r2SCAN shifted to the HSE06 gap gives KHf2N3 [Cmcm] a zero-frequency electronic refractive index of 2.50, a high-frequency dielectric constant ε_∞ of 6.23, a n(589 nm) of 2.62, a birefringence in the long-wavelength limit of 0.094, a Δn at 589 nm of 0.349 and a direct optical absorption onset E_onset at 1 μm⁻¹ of 1.74 eV. r2SCAN+rVV10 predicts that Ag3OsI2Br6 [C2/m] has a magnetic moment of 0.00 μ_B/atom.